Computed values

| compound | space group | functional | result |
|---|---|---|---|
| SeF | P1 | r2SCAN+rVV10 | energy above the convex hull 38 meV per atom; cohesive energy 2.90 eV per atom; density 4.13 g cm⁻³ |
| Ag2Al2Se3S | C2 | r²SCAN | bulk/shear modulus ratio 3.18; longitudinal sound velocity 4.15 km s⁻¹; transverse acoustic velocity 1.96 km s⁻¹; mean sound velocity vm 2.20 km s⁻¹; ΘD 228 K; theoretical minimum κL 0.54 W/mK |
| intermetallic V2MnRh3 | Cmmm | r²SCAN | ρ × λ (worst axis) 16.5 ×10⁻¹⁶ Ω m²; current spin polarization -13 % |
| molybdenum phosphide (Mo3P2) | Pnma | r²SCAN | real part of the dielectric constant at a wavelength of 633 nm 7.4; imaginary dielectric function ε2(633 nm) 24 |
| CaSnN2 | Pna21 | r²SCAN | Bader volume averaged over Ca sites 13.4 Å3; Bader volume averaged over Sn sites 15.2 Å3; Bader volume averaged over N sites 18.7 Å3 |
| alpha-beryllia | - | r2SCAN shifted to the HSE06 gap | E_onset (direct absorption, α = 1/μm) 9.60 eV; computed absorption onset relative to the band gap 0.02 eV; E_onset (direct absorption, α = 10/μm) 9.95 eV; absorption coefficient at 589 nm from direct transitions 0.00 per μm; theoretical maximum power conversion efficiency of a 0.5 μm thick solar cell from direct absorption 0.0 % |
| C16H12ClNOS | P-1 | r2SCAN+rVV10 | 2p-projected electron count per C site in the occupied bands 2.7; carbon 2p band centre (filled states only, valence band top at zero) -4.97 eV; 1s-projected electron count per H site in the occupied bands 0.7; hydrogen 1s band centre (filled states only, valence band top at zero) -5.93 eV; 2p-projected electron count per O site in the occupied bands 4.6; oxygen 2p band centre (filled states only, valence band top at zero) -3.56 eV |
| sodium zinc plutonium oxide (NaZnPuO5) | C2/c | r²SCAN | closest Zn–O contact distance 1.92 Å; closest Pu–O contact distance 1.93 Å; closest Na–O contact distance 2.37 Å |
| intermetallic MoNi9In2 | P4/mmm | r²SCAN | imaginary dielectric function ε2 (interband only) at 3 eV 14; imaginary dielectric function ε2 (interband only) at 5 eV 7.3 |
| intermetallic Mg5PdAl | P4/mmm | r²SCAN | closest Mg–Pd contact distance 2.70 Å; NN Mg–Mg separation 2.97 Å; closest Mg–Al contact distance 3.03 Å |
| iron vanadium selenide (FeVSe2) | P-4m2 | r2SCAN+rVV10 | CIELAB lightness 65; color coordinate a* -3; colour coordinate b* -5; chroma C* 6 |
| scandium titanium tantalum carbide (ScTi2TaC4) | I4/mmm | r²SCAN | 3d-projected electron count per Sc site in the occupied bands 1.9; 3d-projected electron count per Ti site in the occupied bands 2.7; 5d-projected electron count per Ta site in the occupied bands 3.6; 2p-projected electron count per C site in the occupied bands 3.3; mean energy of the filled carbon 2p states measured from the Fermi level -2.95 eV |